DFT results

## tetragonal InGa$_{2}$Sb$_{3}$ in I-4m2, No. 119, pressurized to 3 GPa
DFT (PBEsol) results
mean atomic volume: 28.9 Å³ per atom

## rhombohedral ScAl$_{2}$CNO in R-3m, No. 166, +3% [11-20] uniaxial strain
r2SCAN meta-GGA results
E(ε) − E(0): 10.08 meV/atom
longitudinal stress in uniaxial tension (+) or compression (−): 9.537 GPa